Simulation summary

Calculations on a single F atom inserted into amorphous Al60Ti40 (lowest-energy site, averaged over cells) with r2SCAN (remark: a learned potential made the glass) yield a fluorine–host closest-approach distance of 2.03 Å and a F coordination number of 4.